Ca5Sn4O13 [Cmc21]
functional: DD-PBE0 on r2SCAN+rVV10 geometries
calculated band gap: 4.95 eV

GaSe-prototype InS (one layer) over a polar α-In2Se3-prototype Ga2Se3 monolayer, 1×1 over 1×1 cells, lattice matched by straining the polar layer, polar layer's dipole directed away from GaSe-type InS at its sixfold side
functional: rev-vdW-DF2
remark: not checked against measurements
calculated band gap: 0.81 eV

wurtzite AlN co-doped with Ca (16.7% of cation sites) and Si (16.7% of cation sites), (0001) film, ε_xx = ε_yy = +1%, single SQS cell (Al32Ca8Si8N48), lowest unconstrained switching pathway found, 48 f.u. switched
functional: HSE06 on r2SCAN+rVV10 geometries
calculated band gap (at the transition state): 3.69 eV

wurtzite AlN co-doped with Mg (16.7% of cation sites) and Ge (16.7% of cation sites), stress-free, Al32Mg8Ge8N48 SQS supercell, one configuration
functional: HSE06 on r2SCAN+rVV10 geometries
remark: this method missed its lab check
calculated band gap (counting any defect levels): 3.54 eV

monoclinic ZrO2, space group P21/c, with Y on 6.25% and W on 3.12% of cation sites, stress-free, Zr29Y2WO64 SQS supercell, one configuration
functional: DFT-HSE06
remark: not checked against measurements
calculated band gap (counting any defect levels): 4.03 eV

wurtzite AlN with Ca on 2.08% of the cation sites and O on 2.08% of the anion sites, stress-free, one quasi-random Al47CaN47O cell, lowest unconstrained path found for polarization reversal in 48 formula units
functional: HSE06 on r2SCAN+rVV10 geometries
calculated band gap (at the transition state): 4.96 eV

a bilayer of α-In2Se3-type In2S3 (fourfold side up) on α-In2Se3-type In2S3 (fourfold side down) in AbBcA BaCcB stacking, under a vertical pressure of 4 GPa, sites lettered from the bottom, anions in capitals
functional: HSE06 on r2SCAN+rVV10 geometries
remark: not checked against measurements; a layer's own planes slip at some shifts, so it may keep its form only by symmetry
calculated band gap: 1.59 eV

layered hexagonal (held flat) ZnO with Ca on 8.33% of the cation sites, clamped to the wurtzite phase's (0001) plane at +2% biaxial strain, one quasi-random Zn44Ca4O48 cell
functional: DFT-r2SCAN
remark: the same calculation in HSE06 missed its lab check
calculated band gap (counting any defect levels): 1.74 eV

Zr-doped PbTiO3 perovskite (2 Zr replacing Ti per 8 f.u.), stress-free P4mm structure, one SQS configuration
functional: r2SCAN+rVV10
remark: not checked against measurements; functionals give different forms of the perovskite cell
calculated band gap: 2.42 eV

wurtzite AlN co-doped with Mg (8.33% of cation sites) and Si (8.33% of cation sites), uniform switching path through layered-hexagonal, (0001) film, ε_biax = +3%, one quasirandom Al40Mg4Si4N48 cell
functional: HSE06 on r2SCAN+rVV10 geometries
calculated band gap (at the transition state): 4.47 eV

polar orthorhombic (Pca21) ZrO2 with Be on 3.12% of the cation sites and compensating vacancies on 1.56% of the O sites, (001) film, -2% biaxial strain, Zr31BeO63 SQS cell, homogeneous polarization switching via the tetragonal phase
functional: HSE06 on r2SCAN+rVV10 geometries
calculated band gap (at the transition state): 5.49 eV

BaTiO3 in the perovskite structure with 1 H_i and 1 Ti-site Sc per 8 f.u., lowest-energy config. found, stress σ = 0, s.g. P1
functional: DD-PBE0 on r2SCAN+rVV10 geometries
remark: not checked against measurements
calculated band gap: 3.92 eV

Ca5Zr4O13 [Cmc21]
functional: DFT-PBEsol
remark: this method missed its lab check
calculated band gap: 4.06 eV

perovskite-type SrZrO3/BaZrO3 superlattice with (110) interfaces, period: 1 + 1 cation planes, stress: zero, space group: P42/nmc
functional: DFT-PBEsol
remark: not checked against measurements; its symmetry isn't settled
calculated band gap: 3.42 eV

NaCl-type Al0.75Sc0.25N with calcium substituting for 4.17% of the cations and oxygen for 4.17% of the anions, stress-free, Al34Sc12Ca2N46O2 SQS supercell, one configuration
functional: HSE06 on r2SCAN+rVV10 geometries
remark: this method missed its lab check
calculated band gap (counting any defect levels): 2.97 eV

antipolar Pbca Hf0.5Zr0.5O2 co-doped with 3.12% Y on the cation sublattice and 1.56% F on the anion sublattice, stress-free, Zr16Hf15YO63F SQS supercell, one configuration
functional: DFT-PBEsol
remark: not checked against measurements
calculated band gap (counting any defect levels): 3.97 eV

an α-In2Se3-type monolayer of In2S2Se (S-In-S-In-Se from the bottom), the polar form is the one with its fourfold metal below, in the reversed form with its fourfold metal above, on the polar form's lattice
functional: DFT (LDA)
remark: not checked against measurements
calculated band gap: 1.39 eV

P21/c ZrO2 co-doped with 3.12% La and 3.12% Sc on the cation sublattice, charge-compensated by vacancies on 1.56% of O sites, stress-free, Zr30LaScO63 SQS supercell, one configuration
functional: r2SCAN+rVV10
remark: not checked against measurements
calculated band gap (counting any defect levels): 3.87 eV

perovskite polymorph of NaTaO3, P-1 film in (110) orientation, strained 0% along both in-plane directions
functional: DD-PBE0 on r2SCAN+rVV10 geometries
remark: not checked against measurements
calculated band gap: 4.49 eV

polar orthorhombic (Pca21) HfO2 with Sc on 6.25% of the cation sites and compensating vacancies on 1.56% of the O sites, biaxially strained (-2%) (001) film, single Hf30Sc2O63 SQS, coherent polarization reversal by exchange of the polar and nonpolar spacer layers
functional: HSE06 on r2SCAN+rVV10 geometries
calculated band gap (at the transition state): 5.66 eV

polar Pca2₁ phase of Hf0.5Zr0.5O2 doped with N on 3.12% of anion sites and compensated by vacancies on 1.56% of O sites, (111) layer under equibiaxial strain of +2%, one Hf16Zr16O61N2 special quasi-random cell, domain-wall-free switching through Pbcm with oxygen displaced across the cation layers
functional: HSE06 on r2SCAN+rVV10 geometries
calculated band gap (at the transition state): 4.10 eV

orthorhombic antipolar Hf0.5Zr0.5O2 (space group No. 61, Pbca) containing zinc on 3.12% of its cation sites and charge-balancing oxygen vacancies on 1.56% of its O sites, coherent with the (111) plane of the polar phase at 0% biaxial strain, in its own most stable orientation, one SQS supercell (Zr16Hf15ZnO63)
functional: DFT-PBEsol
remark: not checked against measurements
calculated band gap (counting any defect levels): 3.67 eV

layered hexagonal (held flat) AlN with Mg on 25% of the cation sites and Hf on 25% of the cation sites, with the dopants filling adjacent basal planes in turn, relaxed lattice, Al24Mg12Hf12N48 simulation cell
functional: HSE06 on r2SCAN+rVV10 geometries
remark: this method missed its lab check
calculated band gap (counting any defect levels): 3.16 eV

Al/W co-doped orthorhombic Pbcn HfO2 with 6.25% Al and 3.12% W on the cation sites, stress-free, Hf29Al2WO64 SQS supercell, one configuration
functional: HSE06 on r2SCAN+rVV10 geometries
remark: not checked against measurements
calculated band gap (counting any defect levels): 4.33 eV